DFT results

YAl3N4 in Cm, W on Al's site, an ordered alloy, on the 2a site with 4 N neighbours at a mean 1.96 Å, with the pure elements as reservoirs; r2SCAN with HSE06 band edges (remark: not checked against measurements); energy of defect formation with the Fermi level at the gap centre 2.83 eV; defect charge state q (E_F at midgap) 2 e
rhombohedral YOF in R-3m, interstitial Mo, with the pure elements as reservoirs; rev-vdW-DF2 with HSE06 band edges (remark: a lower state may be missing; not checked against measurements); energy of defect formation with the Fermi level at the gap centre 4.35 eV; defect charge state q (E_F at midgap) 2 e
diamond-cubic Ge in Fd-3m, Ni on Ge's site, with the pure elements as reservoirs; r2SCAN with HSE06 band edges (remark: an unsure finite-size correction; not checked against measurements); energy of defect formation with the Fermi level at the gap centre 1.13 eV; defect charge state q (E_F at midgap) -1 e
B-O5Ta2, Al_i, atoms exchanged with reservoirs of the pure elements; HSE (remark: a lower state may be missing; not checked against measurements); energy of defect formation with the Fermi level at the gap centre -5.69 eV; defect charge state q (E_F at midgap) 3 e; energy of formation for net charge +3 with the electron chemical potential at the VBM -12.83 eV; energy of formation for net charge +2 with the electron chemical potential at the VBM -8.57 eV
zinc-blende CSi, Cr_i, atoms exchanged with reservoirs of the pure elements; rev-vdW-DF2 with HSE06 band edges (remark: a lower state may be missing; not checked against measurements); energy of defect formation with the Fermi level at the gap centre 5.31 eV; defect charge state q (E_F at midgap) 1 e
CuAu-ordered AlAs2Ga, Na_Al, ordered alloy, chemical potentials referenced to the elemental phases; rev-vdW-DF2 with HSE06 band edges (remark: not checked against measurements); energy of defect formation with the Fermi level at the gap centre 2.44 eV; defect charge state q (E_F at midgap) -2 e
c-BN, As_i, atoms exchanged with reservoirs of the pure elements; rev-vdW-DF2 with HSE06 band edges (remark: a lower state may be missing; not converged with the cell's size; the guest may have taken a host atom's site; not checked against measurements); energy of defect formation with the Fermi level at the gap centre 17.37 eV; defect charge state q (E_F at midgap) 0.00 e
cubic BAs in F-43m, interstitial W, with the pure elements as reservoirs; r2SCAN with HSE06 band edges (remark: a lower state may be missing; not checked against measurements); energy of defect formation with the Fermi level at the gap centre 6.42 eV; defect charge state q (E_F at midgap) 0.00 e